Simulation summary

CCSD(T)//ωB97X-D3(BJ) predicts that the gas-phase dissociative electron attachment e⁻ + MoCpMe2 → MoCpMe⁻ + CH3 (remark: not checked against measurements; a ground state's spin is unsure) has a thermochemical threshold Eth(0 K) of 1.62 eV.
PBEsol on r2SCAN geometries gives the recoil ejection of SiH2 from the surface of Si(110) with an on-top H monolayer (one per top Si) plus an additional 0.8 HCl per nm² (COM kick to SiH₂ along the outward normal, 2 Si-Si bonds to slab, group's Si at depth 1.36 Å from topmost atom, A_cell = 1.25 nm², T = 0 K) (remark: the same calculation in r2SCAN missed its lab check on differences between elements' cohesive energies) an energy required to fully detach neutral SiH₂ without re-optimisation of either fragment of 5.30 eV.
HSE06 ΔSCF on r2SCAN+rVV10 geometries gives a Si atom (in H4Si2; bonded to 2 H and Si, and to O of the surface; one of 2 alike) of reacted Si2H6 (split into H4Si2 (on O and Zn) and 2 × H (on Zn)) on wurtzite (B4) ZnO with a bare (10-10) surface (coverage 0.75 × 10¹⁴ cm⁻²) (remark: its lab check passed, but had no case like this; other products may be lower) an EB(Si 2p3/2) (adsorbate-free surface E_vac = 0, calibrated to one experimental line) of 106.50 eV.
rev-vdW-DF2 gives the reaction SiI2OC(CH3)(CHC(CH3)(O))* → acac* + SiI2* on Co/Si-terminated CoSi2(110) (acac: acetylacetonate) a d(O–Si) at the transition state for the bond being cleaved of 2.73 Å, a magnitude of the imaginary frequency at the transition state in the rigid-slab approximation of 11 cm⁻¹, a net charge on the adsorbate at the saddle point (Bader partitioning) of -2.05 e and a zero-point vibrational energy correction to the forward reaction barrier of -0.02 eV.
harmonic transition-state theory on RPBE//rev-vdW-DF2 predicts that the reaction SiCl4* → SiCl3* + Cl* on Si-terminated MnP-type RhSi(011) (axes b < a < c) precovered with 3.8 PF3 per nm² (periodic surface cell of 1.58 square nanometres) (remark: may be too fast, as any rise to the separated fragments isn't counted) has a log10 of the reactive sticking probability at 300 °C, assuming no blocking by the layer of -27.0.
r2SCAN gives a Ga atom (bonded to 4 O; 3.15 Å from the defect) at an O vacancy (charge +2; the missing O was bonded to 2 In and 1 Ga; nearest metals In at 2.1 Å, In at 2.7 Å, Ga at 3.0 Å, Ga at 3.0 Å and Ga at 3.2 Å) in amorphous InGaO_x (In/Ga = 1/1) (remark: not checked against measurements; a learned potential made the glass; includes a lasting rearrangement of the glass; without the cell's charged background, about 0.2 eV higher per unit of positive charge; with the core hole its sign may differ) an initial-state Ga 1s binding energy relative to the average for gallium in the defect-free film of -0.02 eV and an initial-state ΔBE(Ga 1s) vs. the same atom without the defect of -0.03 eV.
PBEsol predicts that the band of the O-H stretch of weakly hydrogen-bonded OH bonded to Si (one mode per cell) at the reacting site after the step O-H* + (O)2Hf(C5H5)(NMe2)* → (O)3Hf(C5H5)* + HNMe2 (earlier: HfCp(NMe2)3 binds at O-H and loses NMe2 as HNMe2, then the grafted group loses NMe2 as HNMe2 to another O-H) on amorphous SiO₂ surface carrying 4.1 × 10¹⁴ OH/cm² (slab model with a cell area of 1.5 nm²) (remark: not checked against measurements; one small patch, and a learned potential made the glass; the product may have lower forms; rough, from few k-points) has a sum of the two in-plane components of the infrared intensity per cell of 200 km/mol.
TASK on r2SCAN geometries predicts that P6_3mc ZnO with a substitutional I_O concentration of 5.9×10²⁰ cm⁻³ (1.39% of O sites) (periodically doped with neutral impurities, r2SCAN cell parameters from before doping, excluding SOC) (remark: the same calculation in HSE06 missed its lab check) has an absorption-edge blueshift of the pristine host in the rigid-band approximation (RBA) at equivalent electron doping of 0.882 eV, a m*e,opt of the undoped host in the RBA at matched carrier density of 0.398 mₑ and a bare plasma energy for the same number of electrons in the rigid bands of the undoped host of 1.43 eV.
HSE06 predicts that In on the P site in indium monophosphide (charge 0, spin 1, about C3v symmetry, nucleus: P with 4 In at 2.56 to 2.57 Å, 4.19 Å from the atom with the most spin, mean of 6 alike) (remark: the isotropic part lacks core polarization) has a ³¹P HFC Axx (principal value of smallest magnitude) of 27.5 MHz, a ³¹P A-tensor principal component of second-largest magnitude of 28.3 MHz and a ³¹P principal hyperfine coupling constant (largest in magnitude) of 63.3 MHz.
ωB97M-V//ωB97X-D3(BJ) gives the gas-phase oxidative addition of SiHCl₃ to RhCl(CO) to form RhH(SiCl₃)Cl(CO) (remark: this method missed its lab check on transition metals' reaction enthalpies) a molar reaction enthalpy ΔrH at T = 298 K of -162.9 kJ mol⁻¹, a ΔrG(100 °C, 1 bar) of -102.6 kJ mol⁻¹, a ΔrG(200 °C, 1 bar) of -86.0 kJ mol⁻¹, a ΔrG(300 °C, 1 bar) of -69.5 kJ mol⁻¹ and a ΔrG(400 °C, 1 bar) of -53.0 kJ mol⁻¹.
r2SCAN on HSE06 geometries gives the Al–O complex (Al_Si–O_N) in sinoite (disilicon dinitride oxide) (charge -1, spin 1/2, about C1 symmetry, nucleus: Al with 2 O at 1.71 to 1.74 Å and 2 N at 1.83 to 1.84 Å, part of the defect, 3.65 Å from the atom with the most spin) (remark: this charge is never the stable one) an atomic spin population (Voronoi partitioning) of 0.000 electrons.
r2SCAN ΔSCF predicts that the Ge–Sc complex (Ge_Zr–Sc_Zr) in baddeleyite (zirconium(IV) oxide) (charge -1, atom: Sc with 7 O at 2.03 to 2.67 Å, part of the defect) (remark: such values missed their lab check, which had only other elements) has a Sc 2p core-level binding energy shift relative to substitutional Sc on the Zr site in charge state -1 of 0.00 eV, a Sc 2p initial-state CLS vs. Sc_Zr (q = -1) of 0.02 eV and a core-hole screening contribution to the Sc 2p binding-energy shift with respect to substitutional Sc_Zr with charge -1 of -0.02 eV.
r2SCAN on HSE06 geometries predicts that B on Mg's site next to Sc on Mg's site in MgO [Fm-3m] (charge -1, spin 1/2, about Cs symmetry, nucleus: O with 5 Mg at 1.96 to 2.06 Å, 2.73 Å from the atom with the most spin, mean of 2 alike) has a ¹⁷O nuclear quadrupole coupling e²Qq/h of 1.45 MHz and an atomic spin population (Voronoi partitioning) of 0.038 electrons.
HSE06 predicts that interstitial H near the interface of HfO2/SiO2 on Si0.75Ge0.25(001) strained to Si (0.0 Å into the Si0.75Ge0.25 from interface 1, the upper (001) face of Si0.75Ge0.25 against SiO2, bonded to 1 Ge + 1 Si at charge +1, bonded to 1 Si at charge -1, Fermi level at the VBM of Si0.75Ge0.25, against H2 molecules) (remark: one site in one model; not checked against measurements) has a formation energy, charge state +1 of 0.46 eV, a formation energy, charge state 0 of 0.96 eV and a formation energy, charge state -1 of 1.66 eV.
RPBE//rev-vdW-DF2 gives the reaction CoCp(CO)* → Co(Cp)* + CO* on Co(0001) an activation energy from the adsorbed reactant of 0.27 eV.
r2SCAN ΔSCF on r2SCAN+rVV10 geometries gives a surface Ti atom (bonded to 5 N, and to Co of the adsorbate; level with the adsorbate-free surface's top heavy atom) beside the adsorbed product of the step CCTBA → CO* + C11H10Co2O5* (CCTBA dissociates at its Co-C bond) on bare, unpassivated (100) TiN (coverage 0.86 × 10¹⁴ cm⁻²) (remark: its lab check passed, but had no case like this; its calibration, in a metal, may not carry over; the product may have lower forms) a Ti 2p3/2 BE (vs. EF, one-point calibration to experiment) of 455.01 eV.
r2SCAN predicts that the Cu–S complex (Cu_Ga–S_As) in gallium monoarsenide (q = -1) (remark: such values missed their lab check; one k-point can split like atoms by about 0.3 eV) has an As 3d ΔBE (initial state, defective minus perfect crystal, 3-atom average at 3.0 Å from the defect center) of -0.70 eV and an As 3d ΔBE (initial state, defective minus perfect crystal, 3-atom average at 5.0 Å from the defect center) of -0.08 eV.
HSE06 on r2SCAN geometries predicts that manganese-doped germanium (Fd-3m) with a substitutional dopant concentration of 6.8×10²⁰ cm⁻³ (1.56 at.%) (neutral dopants in a periodic supercell, undoped r2SCAN lattice parameters, without SOC, CBM taken at L) (remark: not checked against measurements; its carriers are neither clearly free nor bound) has a height of the zone-center valley above the bottom of the conduction band in the pure host of -0.043 eV, a doping-induced change in the conduction valley offset EΓ − Ec of 0.019 eV, an energy of the Δ valley (0.81 of the way from Γ to X) above the conduction band minimum in the undoped host of 0.323 eV and a change in E_valley − Ec on doping for the conduction valley at k = 0.81 ΓX of -0.038 eV.
r2SCAN with semicore states gives an In atom (bonded to 5 O at 2.05 to 2.23 Å) in amorphous In-Ga-Zn oxide (In:Ga:Zn = 2:3:1) (defect-free, quenched sample 8) (remark: such values missed their lab check, which had only other elements; a learned potential made the glass) a ¹¹⁵In C_Q of 374 MHz.
r2SCAN gives an additional H atom in a-Ti₄₂C₁₇N₄₁ (one cell, lowest-energy site, neighbours C 1.10 Å, C 2.15 Å, Ti 2.34 Å, zero-point energy not included) (remark: not checked against measurements; a learned potential made the glass) an absorption energy per atom at the most stable site relative to H₂ gas of -0.65 eV.
HSE06 gives Al on Hf's site next to N on O's site in HfZrO4 [Pc] (polar orthorhombic phase, Hf and Zr in alternate (001) planes, charge -1, spin 1/2, on the O site with 2 Hf and 1 Zr at a mean 2.11 Å, about C1 symmetry, nucleus: Zr with 6 O at 2.01 to 2.34 Å and 1 N at 2.25 Å, 2.25 Å from the atom with the most spin) (remark: this charge is never the stable one; the isotropic part is numerically unsure by about 3 MHz; the isotropic part lacks core polarization) a ⁹¹Zr principal hyperfine coupling constant of smallest magnitude of 7.00 MHz, an A(⁹¹Zr) principal value (middle in magnitude) of 9.57 MHz and an A(⁹¹Zr) principal value (largest in magnitude) of 10.2 MHz.
HSE06 at r2SCAN's lattice gives the vacancy–H complex (V_O–Hᵢ) in hafnium(IV) oxide [Pca2₁] (charge -1, at a 4-fold site of O, C1 symmetry, local vibrational mode: the highest of 3) a mode frequency (harmonic) of 1653 cm⁻¹.
transition-state theory on r2SCAN+rVV10 predicts that the ligand transfer Cl* + H(Me2amd) → Me2amd* + HCl (Me2amd = N,N'-dimethylacetamidinate), which hands Me2amd to the added Co atom (originally bonded to 4 Cl) on CoCl2(10-14) with one added CoCl2 unit (1.49 nm² cell) (remark: this method missed its lab check on barriers; the products lie above the transition state) has a base-10 logarithm of the forward rate constant in s⁻¹ at 150 °C, with the adsorbed state as the initial state of -3.9, a base-10 logarithm of the forward rate constant in s⁻¹ at 250 °C, with the adsorbed state as the initial state of -0.4 and a base-10 logarithm of the forward rate constant in s⁻¹ at 350 °C, with the adsorbed state as the initial state of 2.0.
r2SCAN + harmonic transition-state theory gives model 3 of an O vacancy near the interface of SiO₂ on polar 4H-SiC faces (0.7 Å into the amorphous SiO2 from interface 1, the Si face, (0001), of 4H-SiC against SiO2, total charge 0, reaction: among the atoms of Si-Si + H2, a step that breaks H-H and forms Si-H and Si-H) (remark: one path at one site in one model; a more direct path may be much lower; only H's modes are counted; no tunnelling; not checked against measurements) a kf,H/kf,D at 125 °C of 1.8, a kf,H/kf,D at 400 °C of 1.9, a hydrogen/deuterium rate ratio of the back reaction at 125 °C of 2.6 and a hydrogen/deuterium rate ratio of the back reaction at 400 °C of 1.9.
G₀W₀@r2SCAN + r2SCAN relaxation energies predicts that a substitutional Re impurity at the Al site in Ga₃AlP₄ [P-43m] (chemically ordered alloy) (remark: spin-orbit coupling matters here, and is left out; less sure for a partly filled d or f shell; not converged with the cell's size; not checked against measurements) has a trap level Et − Ev (+1/0) of 0.68 eV and a trap level Et − Ev (0/-1) of 2.02 eV.
r2SCAN+rVV10 gives a gain peak (mostly the antisymmetric C-H stretch of CH3 bonded to N; the lower in wavenumber of 2 such) in the infrared difference spectrum (after less before, reacting groups only, field normal to the surface, 20 cm-1 line width) of the step Ge-H* + SiMe3(NMe2) → Ge-NMe2* + SiHMe3 on Ge(100)-(2×1), with one H on each dimer atom (1.3 nm² cell) (remark: not checked against measurements; the product may have lower forms) a height-matched single-line IR intensity gained per simulation cell of 9.1 km/mol.
LAK on r2SCAN geometries gives an O atom (bonded to 3 Ga; 3.59 Å from the defect) at an O vacancy (charge 0; the missing O was bonded to 3 Ga; nearest metals Ga at 1.4 Å, Ga at 1.8 Å, Ga at 2.2 Å, Ga at 2.8 Å and Ga at 3.0 Å) in am-Ga₂O₃ (remark: such values missed their lab check; a learned potential made the glass) a nuclear quadrupole coupling constant C_Q of ¹⁷O of 4.27 MHz.
HSE06//r2SCAN+rVV10 gives a single Nb adatom on monolayer 1T-SnS2 (remark: the same calculation in r2SCAN+rVV10 missed its lab check on barriers) an adatom migration barrier for hopping in the most favorable direction of 1.147 eV.
PW6B95-D3(BJ)//ωB97X-D3(BJ) gives gaseous RhH(acac)(SH) (acac: acetylacetonate) a singlet–triplet gap (ET − ES) of 41.2 kJ mol⁻¹.
HSE06 predicts that Sc on Ga's site next to interstitial N in wurtzite GaN [P63mc] (charge +1, spin 1, about Cs symmetry, nucleus: N with 4 Ga at 1.90 to 1.96 Å, 2.82 Å from the atom with the most spin, mean of 2 alike) has a ¹⁴N Fermi contact hyperfine constant of 3.52 MHz, a ¹⁴N anisotropic hyperfine constant b (A∥ = a + 2b) of 0.88 MHz, an atomic spin population (Voronoi partitioning) of 0.030 electrons, an atomic s spin population ρs (PAW sphere) of 0.003 electrons and a spin-up minus spin-down p occupation in the atom's PAW sphere of 0.021 electrons.
rev-vdW-DF2 gives inward B diffusion at W(100) (1.2 B atoms/nm², from the lowest-energy site within 2.15 Å below the surface to the lowest-energy site at a depth of 2.15–4.3 Å) (remark: not checked against measurements; a host atom moved far off its site; a lower route may have been missed) an overall electronic energy barrier (w/o ZPVE) of 3.29 eV, a ZPE correction to the activation energy of 0 eV and a frequency factor at 300 °C of 6e+12 s⁻¹.
r2SCAN gives Ti at the coincidence interface of Ir(111) with N-terminated TiN(111) (most stable interstitial site, one solute atom per 1.02 nm², matched at 16:13 surface cells, rotated by 13.9°, TiN strained by 0.8% and 0.8%) (remark: not checked against measurements; an idealized interface, with no sites tried inside the TiN) a segregation energy relative to a substitutional site in bulk Ir (negative = favorable segregation) of -1.37 eV.